1. TiVGe4 (space group F222), (110) surface, 8.5 Å film: DFT-r2SCAN mean density of states in a window of roughly ±0.2 eV centred on EF 0.431 states/eV per atom, spin polarization P close to the Fermi level 10.05 %, maximum site-projected spin moment 1.783 μB
2. D022 VAl3(100) (space group I4/mmm), 5.7 Å film: DFT-PBE mean density of states in a window of roughly ±0.2 eV centred on EF 0.699 states/eV per atom, spin polarization P close to the Fermi level -15.16 %, maximum site-projected spin moment 0.731 μB